1. ilmenite NiTiO3 in R-3, (0001) surface, 4.6 Å film: PBEsol+U magnetic moment 0.40 μB per atom
2. LiAgF2 in Pmn21: LDA (remark: doubtful: it includes the strain energy of another functional's geometry) formation energy -1.94 eV per atom
3. Sn2SeS3 in R-3m, As substituting for S, 1 in 12: PET-OMat-S (machine-learned potential) substitution energy 1.46 eV
4. gamma-indium monoselenide: HSE06@PBE computed band gap 1.00 eV; vs experiment: band gap = 1.29 eV (γ)